First-principles data

silver cluster (n = 3) on a bare TaC(100) substrate, lowest heaped or upright form / r2SCAN+rVV10 / shortest Ag-Ag distance within the cluster: 2.63 Å / shortest distance to a surface C atom: 2.16 Å / net Bader charge on the cluster: -0.05 e / net Hirshfeld spin moment on the cluster: 0.0 μB / adhesion energy against the free cluster frozen in this shape (positive if bound): 3.50 eV
amorphous InGaZnO4 of low density (5.53 g/cm³), In atom (with a share of the trapped electrons; neighbours O at 2.16, 2.19 and 2.21 Å; nearest metal Zn at 2.99 Å; 2.16 Å from the defect) at an O vacancy holding one H (charge -1; as H on metal; the missing O was bonded to 1 In, 1 Ga and 2 Zn; nearest metals Ga at 1.9 Å, Zn at 2.0 Å, In at 2.2 Å, Zn at 2.7 Å and Ga at 3.5 Å) / HSE06 on r2SCAN geometries (remark: such values missed their lab check, which had only other elements; a learned potential made the glass; it may ionize in a larger cell; metals trap two of the electrons, and in HSE06 such forms are almost never as stable as charge +1) / quadrupole coupling C_Q of ¹¹⁵In: -181 MHz / field-gradient asymmetry η: 0.72